| crystal | functional | remark | result |
|---|---|---|---|
| a single Cu adatom on Al(100) | r2SCAN+rVV10 | - | shortest distance to an Al atom at the most stable adsorption site 2.35 Å; zad − z_top(clean) at the lowest-energy site 0.76 Å; size of the adatom's Hirshfeld spin moment at its lowest-energy binding site 0.00 μ_B |
| isolated Ru adatom on Ta(110) whose top layer contains Al at a fraction of 1/4 | r2SCAN+rVV10 | the added element's arrangement is assumed | shortest distance to an Al atom at the most stable adsorption site 2.42 Å; zad − z_top(clean) at the lowest-energy site 1.28 Å; q_Bader at the most stable adsorption site -1.50 e; size of the adatom's Hirshfeld spin moment at its lowest-energy binding site 0.00 μ_B |
| Al adatom on Al(1 ML)/Ru(0001), pseudomorphic | r2SCAN+rVV10 | the added element's arrangement is assumed | minimum adatom–Al distance at the TS of the lowest-barrier hop 2.78 Å; Δz from the clean surface's topmost atom, at the saddle point of the hop with the lowest activation energy 2.33 Å; absolute value of the Hirshfeld-projected spin moment on the adatom, easiest-hop TS 0.00 μ_B |